Computed values

Q: What does r2SCAN+rVV10 give for SbAs₃ (R3m, #160)?
A: The shear modulus is 28.9 GPa, the Young's modulus is 71.2 GPa, the Poisson ratio is 0.23, the density is 6.03 g/cm³, the hydrostatic bulk modulus is 34.6 GPa and the universal anisotropy index is 3.8.

Task: estimate the r²SCAN result for CoAu₂Sn₄ (C2/m, #12).
Answer: shear modulus 33.0 GPa, Young's modulus 87.1 GPa, Poisson ratio 0.32, density 10.1 g/cm³, hydrostatic bulk modulus 80.5 GPa and universal anisotropy index 2.4